DFT results

According to RPBE against the same mixture, YZr3Si4 [Pmma] (compare: mixture) has a RPBE energy relative to the mixture of competing phases of 33 meV/atom.
According to r2SCANh, Tl2AlCrF6 [I4/mmm, No. 139] has an E_f of -2.69 eV atom⁻¹.
According to constrained RPA (on r2SCAN's bands without spin), Li3RuO4 [P2/c] (bands: r2scan) has a Hubbard parameter U of the frontier d bands in the constrained random-phase approximation of 3.1 eV, a cRPA Hund's coupling J for the frontier d bands of 0.24 eV, a cRPA U/W ratio of the frontier d bands of 2.40 and an interionic electron-transfer cost normalised to the hopping-induced spread of the orbitals of 3.09.
At the PBEsol+DMFT at 600 K with a fixed double counting, paramagnetic level, ZrCoSn [P-62m] (double counting: fixed, kelvin: 600) shows an E_g (DMFT, paramagnetic) of 0.0 eV, an effective mass enhancement from dynamical mean-field theory of 1.3, a γ per formula unit (DMFT) of 2.8 mJ/(mol K²), a largest persistent on-site moment along one axis in the paramagnetic DMFT solution of 0.2 μ_B and a highest DMFT-calculated instantaneous local moment along the quantization axis of 1.45 μ_B.